DFT results

Cu3YLa2O6 [No. 12], -1.5% (001) biaxial strain by DFT-PBEsol -> volume per atom 16.6 Å³/atom
ZnCu2GeS2Te2 [No. 5], -1.2% (001) biaxial strain by SevenNet-l3i5+D3(BJ) (machine-learned potential) -> volume per atom 22.0 Å³/atom